Crystal; Case; Method; Remark; Minimum E_seg with respect to an equivalent bulk TiSi₂ site (negative if bound) [eV]
F_i at the (131) twin boundary in TiSi₂ (C54); coverage of 1.37 solute atoms per nm², with c the longest axis and a the shortest; DFT-PBEsol; not checked against measurements; -1.05